Calculated properties

Formula  Case  Method  Remark  Result
wet chemical oxidation of the Ge-Si bond in SiGe (cluster model Ge(SiH3)(OH)2-SiH3) by aqueous H2O2  2 additional explicit water molecules, 1 M etchant, stepwise oxidation, alternative to the lowest pathway found  r2SCAN-D4/SMD//B3LYP-D4  this method missed its lab check; ωB97M-V's barriers for Ge and SiGe are far above those from measured etch rates  maximum Gibbs energy rise from the reactants or any minimum to a later transition state at 25 °C 65.5 kJ/mol
4H-SiC  H-H pair (H_i–H_i), lowest-energy structure taken separately for each charge  r2SCAN meta-GGA  not checked against measurements  relaxation volume of the defect with charge 0 4.6 Å3; biaxial strain coefficient of the formation energy, (001) plane, tensile strain positive, charge state q = 0 -132 meV/%; ∂E_form/∂ε for [100] uniaxial loading with free lateral relaxation, tensile strain positive, charge 0 -53 meV/%
the reaction Ru(chd)* + O* → Ru(cyclo[CH2CHCHCHCHCH])* + OH* on Ru(10-15)  chd: 1,3-cyclohexadiene  harmonic transition-state theory on optB88-vdW//rev-vdW-DF2  the same calculation in rev-vdW-DF2 missed its lab check on barriers; the barrier may be far too high, as the path may not begin at the reactant's lowest pose  log10 of the forward reaction rate per site in s⁻¹ at unit coverages and 200 °C -0.7; log10 of the forward reaction rate per site in s⁻¹ at unit coverages and 300 °C 1.6; log10 of the forward reaction rate per site in s⁻¹ at unit coverages and 400 °C 3.3; log10 of the site-normalized backward rate constant in s⁻¹ at unit coverages, 300 °C 0.9
reactant complex of the gas-phase ligand exchange Si(CH3)3(N(CH3)2) + SiH2Cl2 → SiCl(CH3)2(N(CH3)2) + SiH2ClCH3  S = 0  ωB97X-D3(BJ)  -  ΔS(298 K, 1 bar) relative to separated reactants -193.3 J/(mol K); length of the additional N-Si bond between the two reactants 2.31 Å; Mayer bond order (MBO) of the additional N–Si bond linking the reactants 0.34; sum of Hirshfeld atomic charges Σq over the fragment from reactant 1 0.19 e